Computed values

DFT-PBEsol gives the (1 0 1) Cu2Al3 surface (I4/mmm) (5.4-Å-thick slab) a work function of 4.37 eV.
r2SCAN+rVV10 predicts that the (100) surface of TiAl4 (C2/m) (7.2 Å film) has a work function of 4.51 eV.